At the DFT (r2SCAN) level, rhombohedral Sr7Sn(BO3)6 (R-3, No. 148) shows a DOS effective mass m_d* of the conduction band of 0.65 m_e, an electron effective density of states (Nc) at room temperature of 1.3e+19 cm^-3, a spacing of the two lowest CBs of 1.77 eV, a m_h* of 17 m_e, a valence band DOS mass of 20 m_e and a N_V (300 K) of 2.2e+21 cm^-3. According to DFT (r2SCAN), trigonal CaAlSnH (P3m1, No. 156) has a DOS effective mass m_d* of the conduction band of 1.8 m_e, an electron effective density of states (Nc) at room temperature of 6e+19 cm^-3, a spacing of the two lowest CBs of 0.91 eV, a m_h* of 0.23 m_e, a valence band DOS mass of 0.44 m_e and a N_V (300 K) of 7.2e+18 cm^-3. According to r²SCAN+rVV10, orthorhombic Ba5Ga2Se8 (Cmce, No. 64) has a DOS effective mass m_d* of the conduction band of 0.53 m_e, an electron effective density of states (Nc) at room temperature of 9.6e+18 cm^-3, a spacing of the two lowest CBs of 0.23 eV, a m_h* of 1.4 m_e, a valence band DOS mass of 2.1 m_e and a N_V (300 K) of 7.5e+19 cm^-3. At the DFT (r2SCAN) level, orthorhombic Na3VOS3 (Pnma, No. 62) shows a DOS effective mass m_d* of the conduction band of 7.9 m_e, an electron effective density of states (Nc) at room temperature of 5.6e+20 cm^-3, a spacing of the two lowest CBs of 0.00 eV, a m_h* of 4.6 m_e, a valence band DOS mass of 4.0 m_e and a N_V (300 K) of 2e+20 cm^-3. According to r²SCAN+rVV10, CH3NH3AsO2·H2O (P21) has a DOS effective mass m_d* of the conduction band of 3.6 m_e, an electron effective density of states (Nc) at room temperature of 1.7e+20 cm^-3, a spacing of the two lowest CBs of 0.56 eV, a m_h* of 2.0 m_e, a valence band DOS mass of 3.0 m_e and a N_V (300 K) of 1.3e+20 cm^-3. At the DFT (r2SCAN) level, BaTb2PdO5 (P4/mbm) shows a DOS effective mass m_d* of the conduction band of 8.8 m_e, an electron effective density of states (Nc) at room temperature of 6.5e+20 cm^-3, a spacing of the two lowest CBs of 0.00 eV, a m_h* of 3.2 m_e, a valence band DOS mass of 6.5 m_e and a N_V (300 K) of 4.2e+20 cm^-3. At the DFT (r2SCAN) level, cubic Rb2NaScF6 (Fm-3m, No. 225) shows a DOS effective mass m_d* of the conduction band of 26 m_e, an electron effective density of states (Nc) at room temperature of 3.3e+21 cm^-3, a spacing of the two lowest CBs of 0.00 eV, a m_h* of 5.8 m_e, a valence band DOS mass of 19 m_e and a N_V (300 K) of 2e+21 cm^-3. According to DFT (r2SCAN), Ba2SmRuO6 (Fm-3m) has a DOS effective mass m_d* of the conduction band of 1.5 m_e, an electron effective density of states (Nc) at room temperature of 4.5e+19 cm^-3, a CB1–CB2 separation within the CBM spin channel of 0.51 eV, a m_h* of 2.7 m_e, a valence band DOS mass of 3.4 m_e and a N_V (300 K) of 1.6e+20 cm^-3. At the r²SCAN+U level, monoclinic NiSnF6 (C2/m, No. 12) shows a DOS effective mass m_d* of the conduction band of 0.59 m_e, an electron effective density of states (Nc) at room temperature of 1.1e+19 cm^-3, a CB1–CB2 separation within the CBM spin channel of 0.56 eV, a m_h* of 18 m_e, a valence band DOS mass of 14 m_e and a N_V (300 K) of 1.3e+21 cm^-3. At the DFT (r2SCAN) level, monoclinic Li3TmBi2Se6 (C2/m, No. 12) shows a DOS effective mass m_d* of the conduction band of 0.90 m_e, an electron effective density of states (Nc) at room temperature of 2.1e+19 cm^-3, a spacing of the two lowest CBs of 0.53 eV, a m_h* of 0.39 m_e, a valence band DOS mass of 0.55 m_e and a N_V (300 K) of 1e+19 cm^-3. At the DFT (r2SCAN) level, orthorhombic BaSr2PbO5 (Immm, No. 71) shows a DOS effective mass m_d* of the conduction band of 0.44 m_e, an electron effective density of states (Nc) at room temperature of 7.4e+18 cm^-3, a spacing of the two lowest CBs of 2.28 eV, a m_h* of 1.9 m_e, a valence band DOS mass of 4.8 m_e and a N_V (300 K) of 2.7e+20 cm^-3. At the r²SCAN+U+rVV10 level, tetragonal LiTlMnBr4 (I-4, No. 82) shows a DOS effective mass m_d* of the conduction band of 14 m_e, an electron effective density of states (Nc) at room temperature of 1.3e+21 cm^-3, a CB1–CB2 separation within the CBM spin channel of 0.08 eV, a m_h* of 1.8 m_e, a valence band DOS mass of 1.5 m_e and a N_V (300 K) of 4.4e+19 cm^-3. At the DFT (r2SCAN) level, Bi4TaO8Cl (P4/mmm) shows a DOS effective mass m_d* of the conduction band of 0.32 m_e, an electron effective density of states (Nc) at room temperature of 4.5e+18 cm^-3, a spacing of the two lowest CBs of 0.60 eV, a m_h* of 1.8 m_e, a valence band DOS mass of 2.7 m_e and a N_V (300 K) of 1.1e+20 cm^-3. According to DFT (r2SCAN), monoclinic Rb2NaGaO3 (C2/m, No. 12) has a DOS effective mass m_d* of the conduction band of 0.38 m_e, an electron effective density of states (Nc) at room temperature of 6e+18 cm^-3, a spacing of the two lowest CBs of 2.37 eV, a m_h* of 11 m_e, a valence band DOS mass of 8.6 m_e and a N_V (300 K) of 6.3e+20 cm^-3. According to r²SCAN+rVV10, UIBr6 (C2/m) has a DOS effective mass m_d* of the conduction band of 3.5 m_e, an electron effective density of states (Nc) at room temperature of 1.6e+20 cm^-3, a CB1–CB2 separation within the CBM spin channel of 0.06 eV, an energy separation to the opposite-spin conduction band minimum of 0.31 eV, a valence band DOS mass of 17 m_e and a N_V (300 K) of 1.7e+21 cm^-3. According to r²SCAN+U, monoclinic K3CuNi2F9 (C2/m, No. 12) has a DOS effective mass m_d* of the conduction band of 4.7 m_e, an electron effective density of states (Nc) at room temperature of 2.5e+20 cm^-3, a CB1–CB2 separation within the CBM spin channel of 2.57 eV, a m_h* of 29 m_e, a valence band DOS mass of 14 m_e and a N_V (300 K) of 1.4e+21 cm^-3.